First-principles data

Within r²SCAN+rVV10, a surface Si atom (bonded to 3 Co and 3 Si, and to Cl of the adsorbate; 0.1 Å below the adsorbate-free surface's top heavy atom; one of 3 alike) beside intact adsorbed BCl3 on clean CoSi<sub>2</sub>(111) surface with Si–Co–Si trilayer termination (coverage 0.91 per nm²) (remark: at best metastable, as a reacted form is lower) is found to have a d(Si–Co) of 2.25 Å, a d<sub>min</sub>(Si–Si) of 2.57 Å, an upper end of the Si–Si bond-length range of 2.58 Å and a Si–Cl bond length to the adsorbate of 2.36 Å.